Crystal  Symmetry  Theory  B$_{0}$ [GPa]  lab value
NiBi3  Pnma  DFT-r2SCAN  22  -
spinel Ni$_{2}$GeO$_{4}$  -  r2SCAN+U+rVV10  213  bulk modulus = 203 GPa
LiHg$_{10}$Zn$_{6}$RuO$_{18}$  P1, No. 1  DFT-r2SCAN  39  -
Nb$_{4}$W$_{5}$  Im$\bar{3}$m, No. 229  DFT-r2SCAN  250  -
Ti$_{9}$Si$_{12}$Se$_{2}$S  I$\bar{4}$m2, No. 119  DFT-r2SCAN  122  -
Ca2Ge3O8  R-3c  DFT-r2SCAN  126  -
In$_{3}$Al$_{11}$O$_{18}$  R32, No. 155  r2SCAN+rVV10  129  -
BaPt  P6$_{3}$/mmc, No. 194  r2SCAN+rVV10  58  -